Calculations on a (001) surface slab of IrPt (~8 Å thick, outermost Ir replaced by Co) with HISS (remark: doubtful) yield an electron work function of 4.7 eV. With GAM, we obtain for Sn substituting for Ge (site 7 of 7) in Ge7Si5C2 in R3m (1 in 21) a density of electronic states g(E) within roughly 0.4 eV on either side of the Fermi level of 0.076 states/eV per atom. Calculations on a neutral missing phosphorus atom (next to 2 Al and 2 In) in InAl7P3As5 in Cm (48-atom cell, μ_i = μ_i(pure element)) with PET-OMat-S (machine-learned potential) yield a defect formation energy of 2.6 eV. Calculations on a silicon-on-phosphorus substitution (3-fold site) in Ca3Cu2Zn2P4 in P-3m1 (substitution level 1/12) with SevenNet-0 (machine-learned potential) yield a substitution energy of 1.6 eV. With DD-r2SCANH, we obtain for a potassium-on-rubidium substitution in RbBaRhF6 in F-43m (substitution level 1/4) a calculated largest gap near E_F of 7.758 eV and a calculated HOMO-LUMO energy gap ΔE_HL of 7.758 eV. Calculations on a gallium-on-titanium substitution in ZrTiSe4 in P2/m (substitution level 1/4) with r2SCAN+rVV10 yield a density of electronic states g(E) within roughly 0.4 eV on either side of the Fermi level of 0.235 states/eV per atom. With HISS, we obtain for BaAu4Bi in F-43m a K_0 of 85 GPa. With r²SCAN, we obtain for neutral antisite yttrium on the platinum sublattice (12-fold site) in YPt3P in I4mm (25-atom cell, μ_i = μ_i(pure element)) a defect formation energy of 0.1 eV. Calculations on CsK3Mg2Pb2 in Pm with r²SCAN yield a ΔE_f of -0.2 eV/atom. Calculations on the neutral hydrogen interstitial in Ca5Se4Te in I4/m (simulation box of 30 atoms) with M05-2X (remark: doubtful) yield a calculated largest gap near E_F of 3.837 eV. Calculations on a cadmium-on-silver substitution (next to 4 Ag and 8 Al) in Ag3Al5 in P-4m2 (substitution level 1/12) with GGA-PBEsol yield a substitution energy of 0.4 eV. With vdW-DF2, we obtain for neutral antisite aluminum on the antimony sublattice (site 4 of 4) in GaAl3Sb4 in P3m1 (32-atom cell, μ_i = μ_i(pure element)) (remark: doubtful: it includes the strain energy of another functional's geometry) a defect formation energy of 1.3 eV. Calculations on a (11-20) slab of Ga5N2P2Sb in R3m (7.3 Å thick) with GGA-PBEsol yield a surface energy σ of 0.3 J/m². Calculations on γ′-Fe3PtN with r²SCAN yield a density of electronic states g(E) within roughly 0.4 eV on either side of the Fermi level of 0.686 states/eV per atom, a spin polarization ratio near the Fermi energy of -74.16 % and a maximum local spin moment of 2.756 Bohr magnetons. Calculations on Al substituting for Pt (site 3 of 3) in CoPt3Ni4 in Cm (1 in 12) with GGA-PBEsol yield a density of electronic states g(E) within roughly 0.4 eV on either side of the Fermi level of 1.313 states/eV per atom, a spin polarization ratio near the Fermi energy of -48.36 %, a total magnetization of the cell of 20.62 Bohr magnetons and a maximum local spin moment of 1.869 Bohr magnetons. Calculations on a (001) slab of ZrPdIn2 in Cmcm (13.9 Å thick) with GGA-PBEsol yield an electron work function of 4.1 eV. Calculations on Mg4ZnS4Se in Cm with r²SCAN yield a hole effective mass (harmonic mean over directions) of 0.477 m_0. With LDA, we obtain for Sb substituting for S in Na2Al2SSe3 in C2 (1 in 6) (remark: doubtful: it includes the strain energy of another functional's geometry) a substitution energy of 3.6 eV. With r²SCAN, we obtain for Ti4Mn4Co4Sn3Ge in P-43m a volume per atom of 13 Å^3/atom. With LDA, we obtain for a neutral Sr vacancy (8-fold site) in Sr3Fe2O4Cl2 in I4/mmm (33-atom cell, from the pure elements) (remark: doubtful: it includes the strain energy of another functional's geometry) a defect formation energy of 5.8 eV. With GGA-PBEsol, we obtain for a (001) slab of TaSi in P213 (5.0 Å thick) a calculated energy band gap of 0.0 eV. Calculations on a (001) surface slab of NiHfAs2 (~13 Å thick, indexed on the ordered crystal's axes) with LDA yield a density of electronic states g(E) within roughly 0.2 eV on either side of the Fermi level of 0.589 states/eV per atom. With r²SCAN, we obtain for Hf15PdN16 in Fmm2 a density of electronic states g(E) within roughly 0.4 eV on either side of the Fermi level of 0.280 states/eV per atom. Calculations on MgZr2Pd9 in P4/mmm with HSE yield a density of electronic states g(E) within roughly 0.4 eV on either side of the Fermi level of 0.273 states/eV per atom.